crystal & space group & case & functional & size of cubic forces relative to harmonic forces in per cent for classical thermal motion & percent of heat-carrying phonon scattering due to four-phonon processes & off-diagonal contribution to lattice thermal conductivity in percent \\
\hline
BaCuO2 & Cmcm & at 300 K & r²SCAN & 20 & 6 & 3 \\